Simulation summary

1. Y5Rh2Bi (I4/mcm): r²SCAN+rVV10 net magnetic moment 0.00 μB/atom
2. FeZnGe2O6 (#15): HSE net magnetic moment 0.00 μB/atom
3. Hf4Ca4O11 (#6): r²SCAN net magnetic moment 0.00 μB/atom
4. Mo2NiP (I-42m): r²SCAN net magnetic moment 0.00 μB/atom
5. In2Zn3F8 (#12): r²SCAN+rVV10 net magnetic moment 0.00 μB/atom
6. CaB2C6 (Fmm2): HSEsol net magnetic moment 0.00 μB/atom
7. CaPd6Bi (P4/mmm): r²SCAN net magnetic moment 0.00 μB/atom
8. K2NaGaP2 (Ibam): r²SCAN+rVV10 net magnetic moment 0.00 μB/atom
9. RhHg7Cs8H8F48 (#8): r²SCAN (remark: the magnetic order is undecided) net magnetic moment 0.03 μB/atom
10. TiSeCl (#11): r²SCAN+rVV10 net magnetic moment 0.00 μB/atom
11. TmNi4As2 (P42/mnm): r²SCAN (remark: 4f moments left out) net magnetic moment 0.00 μB/atom
12. CuTi2Si2 (#128): r²SCAN net magnetic moment 0.00 μB/atom
13. AlZnGeAs3 (#8): r²SCAN+rVV10 net magnetic moment 0.00 μB/atom
14. CdCaO2 (#166): r²SCAN net magnetic moment 0.00 μB/atom
15. NaMg4As3O12 (#122): r²SCAN+rVV10 net magnetic moment 0.00 μB/atom
16. Ti4VO8 (P1): r²SCAN+U net magnetic moment 0.00 μB/atom